1. AlIn<sub>2</sub>P<sub>3</sub> (P2<sub>1</sub>), neutral In vacancy (site 1 of 2), 24-atom cell, chemical potentials of the pure elements: LDA (remark: doubtful: it includes the strain energy of another functional's geometry) E<sub>f</sub> 4.37 eV
2. CuAg<sub>2</sub>SiS<sub>4</sub> (I-4): rVV10 density of electronic states g(E) within roughly 0.4 eV on either side of the Fermi level 0.573 states/eV per atom
3. CoIrGe<sub>4</sub> (P4/mmm), (101) surface, 10.0 Å thick layer: r2SCAN+rVV10 density of electronic states g(E) within roughly 0.2 eV on either side of the Fermi level 0.620 states/eV per atom
4. InNiO3 (R3c), (11-20) surface, 5.2 Å film: HSE theoretical energy band gap 1.69 eV
5. HfGeSe (P4/nmm), (100) surface, 11.1 Å thick layer: MACE-MPA-0 (machine-learned potential) surface formation energy 1.16 J m-2
6. RbC (Pnma), neutral He at an interstitial site, cell size N<sub>atoms</sub> = 32: HSE theoretical widest gap in the density of states around E<sub>F</sub> 4.833 eV, theoretical gap between the highest occupied and lowest unoccupied levels 4.833 eV
7. Pd<sub>7</sub>Fe<sub>2</sub> (Fmmm), neutral Pd vacancy (next to 4 Fe and 8 Pd), cell size N<sub>atoms</sub> = 27: GGA-PBEsol density of electronic states g(E) within roughly 0.4 eV on either side of the Fermi level 0.860 states/eV per atom, spin polarization ratio near the Fermi energy -39.88 %, total spin moment m<sub>s</sub> of the cell 26.32 μ_B, largest atomic spin magnetic moment 3.301 μ_B
8. Cd<sub>4</sub>SiGe<sub>3</sub>P<sub>4</sub>As<sub>4</sub> (P1): HSE volumetric mass density 4.941 g/cm^3, mean nearest-neighbor separation 2.394 Å, unit-cell parameter a 6.868 Å, b-axis length 6.873 Å, length of lattice vector c 8.283 Å, mean Si–neighbor distance (4 nearest neighbors) 2.316 Å
9. GaMo<sub>2</sub>W (P4<sub>2</sub>/mmc): PET-OMAD-S (machine-learned potential) bulk modulus B<sub>0</sub> 240 GPa
10. AcOH (R-3m), neutral Ac self-interstitial, cell size N<sub>atoms</sub> = 24: HSE theoretical widest gap in the density of states around E<sub>F</sub> 2.720 eV, theoretical gap between the highest occupied and lowest unoccupied levels 0.000 eV, total spin moment m<sub>s</sub> of the cell 0.999 μ_B, largest atomic spin magnetic moment 0.137 μ_B
11. Cd<sub>2</sub>MgS<sub>3</sub> (Cmc2<sub>1</sub>), (010) surface, 7.1 Å thick layer: optPBE-vdW IP 6.31 eV
12. Cu<sub>5</sub>Ag (Amm2), (010) surface, 7.9 Å thick layer: GGA-PBEsol work function 4.48 eV